DFT results

Compound; Space group; System; Theory; Remark; Result
h-boron nitride; -; V_B-N_B, at the measured lattice, charge +1, spin 1, about C2v symmetry, nucleus: B with 3 N at 1.47 to 1.48 Å, 2.46 Å from the atom with the most spin; r²SCAN on HSE06 geometries; in a test radical the isotropic part was over 25% off the all-electron value; "isotropic ¹¹B hyperfine coupling constant 0.61 MHz; ¹¹B anisotropic hyperfine constant b (A∥ = a + 2b) 1.67 MHz"
4H-silicon carbide; P6₃mc, no. 186; B_C-Al_Si, 4H polytype, charge -1, spin 1/2, on the hexagonal site of Si and the quasi-cubic site of C, about Cs symmetry, nucleus: B with 3 Si at 1.91 Å and 1 Al at 2.12 Å, part of the defect and with the most spin; HSE06 hybrid DFT; in a test radical the isotropic part was over 25% off the all-electron value; "isotropic ¹¹B hyperfine coupling constant 19.8 MHz; ¹¹B anisotropic hyperfine constant b (A∥ = a + 2b) 31.1 MHz"
HfSiO4; I41/amd; B on Si's site next to Y on Hf's site, charge -1, spin 1/2, about Cs symmetry, nucleus: B with 4 O at 1.46 to 1.49 Å, part of the defect, 1.48 Å from the atom with the most spin; PBEsol on HSE06 geometries; -; "isotropic ¹¹B hyperfine coupling constant -15.3 MHz; ¹¹B anisotropic hyperfine constant b (A∥ = a + 2b) -2.77 MHz; CQ(¹¹B) 0.65 MHz; integrated spin magnetization in the atom's Voronoi volume -0.009 electrons"